hybrid DFT (HSE06) run on monoclinic HfO2 (P21/c, #14), molybdenum substituting for hafnium (Mo_Hf), charge -1, spin 3/2, about C1 symmetry, nucleus: O with 3 Hf at 2.12 to 2.24 Å and 1 Mo at 2.23 Å, 2.23 Å from the atom with the most spin finished: oxygen-17 hyperfine interaction tensor eigenvalue closest to zero = -1.29 MHz, principal component of A(¹⁷O) with the second-largest magnitude = -4.86 MHz, largest-magnitude principal value of the ¹⁷O hyperfine tensor = -5.41 MHz, core-polarisation term of the isotropic ¹⁷O HFCC = 1.04 MHz
hybrid DFT (HSE06) run on alpha-quartz SiO2 (P3221), N on O's site, charge 0, spin 1/2, about C1 symmetry, nucleus: O with 2 Si at 1.61 Å, 2.69 Å from the atom with the most spin, the higher in isotropic coupling's size of 2 such finished: oxygen-17 hyperfine interaction tensor eigenvalue closest to zero = 2.92 MHz, principal component of A(¹⁷O) with the second-largest magnitude = 2.97 MHz, largest-magnitude principal value of the ¹⁷O hyperfine tensor = -15.7 MHz, core-polarisation term of the isotropic ¹⁷O HFCC = 4.91 MHz
hybrid DFT (HSE06) run on alpha-Al2O3 (R-3c), P on Al's site, charge -3, spin 1/2, about C1 symmetry, nucleus: O with 4 Al at 1.79 to 2.02 Å, 2.78 Å from the atom with the most spin (remark: this charge is never the stable one) finished: oxygen-17 hyperfine interaction tensor eigenvalue closest to zero = -20.1 MHz, principal component of A(¹⁷O) with the second-largest magnitude = -20.5 MHz, largest-magnitude principal value of the ¹⁷O hyperfine tensor = -35.1 MHz, core-polarisation term of the isotropic ¹⁷O HFCC = 3.28 MHz